Compound & Symmetry & System & Theory & Remark & Surface energy [J/m²] & expt. \\
\hline
AlGaO₃(11-20) slab & R3c & 9.8 Å slab & RPBE & doubtful: it includes the strain energy of another functional's geometry & 1.49 & - \\
SrMg2N2 & P-3m1 & (11-20) surface, 5.5 Å film & PBE & - & 1.39 & - \\
strontium boride (SrB₆) & Pm-3m & (311) surface, 6.3 Å slab & PET-OMAD-S (machine-learned potential) & - & 2.30 & - \\
InAl2P2As & P3m1 & (11-20) surface, 10.0 Å film & r²SCAN & doubtful: it includes the strain energy of another functional's geometry & 0.82 & - \\
niobium(III) nitride (NbN) & I4₁md & (110) surface, 4.1 Å slab & PET-OMat-S (machine-learned potential) & - & 2.44 & - \\
Bi₄AuSn₄Cu(100) slab & C2 & 13.2 Å slab & PBE+D3(BJ) & doubtful: it includes the strain energy of another functional's geometry & 0.66 & - \\
SnMn₂Ti(100) slab & Ama2 & 6.6 Å slab & MACE-MPA-0 (machine-learned potential) & - & 1.26 & - \\
InGaTe5 & I-4 & (100) surface, 4.0 Å film & PBE & doubtful: it includes the strain energy of another functional's geometry & 0.17 & - \\
L12 Cu₃Pd(111) slab & Pm-3m & 8.6 Å slab & PW91 & doubtful: it includes the strain energy of another functional's geometry & 1.56 & - \\
α-quartz silicon(IV) oxide(0001) slab & - & 7.3 Å slab & revPBE & doubtful: it includes the strain energy of another functional's geometry & 2.11 & SiO2 (quartz, P3121): mean surface energy 0.78 J/m² (powder) \\
Zn₂SSe(11-20) slab & P3m1 & 3.9 Å slab & PBEsol & - & 0.34 & - \\
Bi₂NbTa(010) slab & Imm2 & 7.8 Å slab & PET-OMat-S (machine-learned potential) & - & 0.09 & - \\
PbSi2 & P3m1 & (11-20) surface, 6.3 Å film & PBE & - & 0.54 & - \\
brookite (titanium(IV) oxide) & - & (010) surface, 9.2 Å slab & SevenNet-l3i5 (machine-learned potential) & - & 0.78 & TiO2 (brookite, Pbca): mean surface energy 1 J/m² (calorimetry) \\
L11 CuNi(10-10) slab & - & 5.7 Å slab & EAM (force field) & - & 1.82 & - \\
In₂BaSiGe(100) slab & I4mm & 4.6 Å slab & r²SCAN & doubtful: it includes the strain energy of another functional's geometry & 0.45 & - \\